DFT results

Task: estimate the HSE06+SOC result for holes in BiSe2 (C2/m).
Answer: thermopower S with 1e+18 carriers/cm³ at room temperature 491 uV/K, thermopower S with 1e+19 carriers/cm³ at room temperature 303 uV/K, thermopower S with 1e+20 carriers/cm³ at room temperature 175 uV/K and thermopower S with 1e+21 carriers/cm³ at room temperature 85 uV/K